Q: What does DFT (r2SCAN) give for RhZn2Ga in P21/m, no. 11?
A: The a is 5.197 Å, the cell length b is 4.133 Å, the cell length c is 5.306 Å, the D_calc is 8.974 g cm⁻³, the mean nearest-neighbor separation is 2.498 Å and the β angle of the conventional unit cell is 99.97 °.

Task: estimate the HSE06+D3 result for AsCl3 in R-3 (at 2 GPa).
Answer: a 6.284 Å, cell length c 18.70 Å, D_calc 2.825 g cm⁻³, mean nearest-neighbor separation 2.192 Å, minimum first-shell distance around Cl 2.192 Å and d_max from Cl to its first coordination shell 2.192 Å

Q: What does DFT (r2SCAN) give for CaAg2Se4 in I41/a, no. 88 (at a pressure of 2 GPa)?
A: The a is 7.264 Å, the cell length c is 12.48 Å, the D_calc is 5.767 g cm⁻³, the mean nearest-neighbor separation is 2.561 Å, the minimum first-shell distance around Ag is 2.487 Å and the d_max from Ag to its first coordination shell is 2.511 Å.

Q: What does DFT-PBEsol give for MnCO3 in P2/c (spins parallel)?
A: The a is 3.787 Å, the cell length b is 4.775 Å, the cell length c is 6.035 Å, the D_calc is 3.639 g cm⁻³ and the mean nearest-neighbor separation is 1.461 Å.
As measured, MnCO3 (rhodochrosite, R-3c) has a density of 3.72 g/cm³.